- HfTiN2 [P4/mmm]: r²SCAN first-neighbor distance r(Hf–N) 2.20 angstrom, first-neighbor distance r(Ti–N) 2.20 angstrom
- orthorhombic SrCa6Mg6 [Immm, orthorhombic]: r²SCAN nearest-neighbour spacing d(Mg–Mg) 3.28 angstrom, first-neighbor distance r(Ca–Mg) 3.42 angstrom, first-neighbor distance r(Sr–Ca) 3.91 angstrom
- monoclinic Mn2Pd8Sb [C2/m, monoclinic]: r²SCAN first-neighbor distance r(Mn–Pd) 2.64 angstrom, nearest-neighbour spacing d(Pd–Pd) 2.70 angstrom, first-neighbor distance r(Pd–Sb) 2.70 angstrom
- RuAl3 [P42/mnm]: r²SCAN first-neighbor distance r(Ru–Al) 2.44 angstrom
- Ag4CuCl8 [C2/m]: r2SCAN+rVV10 first-neighbor distance r(Cu–Cl) 2.28 angstrom, first-neighbor distance r(Ag–Cl) 2.48 angstrom
- Ti6RuAs2 [P-62m]: r²SCAN first-neighbor distance r(Ti–Ru) 2.48 angstrom, first-neighbor distance r(Ti–As) 2.65 angstrom
- triclinic C9H3F5O2 [P-1, triclinic]: r2SCAN+rVV10 first-neighbor distance r(H–O) 1.01 angstrom, first-neighbor distance r(C–H) 1.08 angstrom, first-neighbor distance r(C–O) 1.23 angstrom, first-neighbor distance r(C–F) 1.32 angstrom, nearest-neighbour spacing d(C–C) 1.35 angstrom
- triclinic C18H14OS2 [P-1, triclinic]: r2SCAN+rVV10 first-neighbor distance r(C–H) 1.08 angstrom, nearest-neighbour spacing d(C–C) 1.37 angstrom, first-neighbor distance r(C–O) 1.37 angstrom, first-neighbor distance r(C–S) 1.71 angstrom
- trigonal Pt7Cu2 [P-31m, trigonal]: r²SCAN first-neighbor distance r(Pt–Cu) 2.69 angstrom, nearest-neighbour spacing d(Pt–Pt) 2.70 angstrom
- triclinic C22H20CuN4O6 [P-1, triclinic]: r2SCAN+rVV10 first-neighbor distance r(H–C) 1.08 angstrom, first-neighbor distance r(C–O) 1.24 angstrom, first-neighbor distance r(N–C) 1.31 angstrom, nearest-neighbour spacing d(C–C) 1.37 angstrom, first-neighbor distance r(Cu–O) 1.91 angstrom
- monoclinic SrAsSe3 [P21/c, monoclinic]: r2SCAN+rVV10 first-neighbor distance r(As–Se) 2.30 angstrom, first-neighbor distance r(Sr–Se) 3.18 angstrom
- Pd2MnAl [P4/mmm]: r²SCAN first-neighbor distance r(Pd–Al) 2.60 angstrom, first-neighbor distance r(Pd–Mn) 2.76 angstrom
- orthorhombic Y3InO6 [Cmc21, orthorhombic]: r²SCAN first-neighbor distance r(In–O) 2.02 angstrom, first-neighbor distance r(Y–O) 2.23 angstrom
- triclinic Li2CuP4O12 [P-1, triclinic]: r²SCAN first-neighbor distance r(P–O) 1.47 angstrom, first-neighbor distance r(Cu–O) 1.92 angstrom, first-neighbor distance r(Li–O) 1.95 angstrom
- monoclinic Mg5Co [C2/m, monoclinic]: r²SCAN first-neighbor distance r(Mg–Co) 2.68 angstrom, nearest-neighbour spacing d(Mg–Mg) 2.98 angstrom
- hexagonal Li3Sb [P63/mmc]: r²SCAN nearest-neighbour spacing d(Li–Li) 2.70 angstrom, first-neighbor distance r(Li–Sb) 2.70 angstrom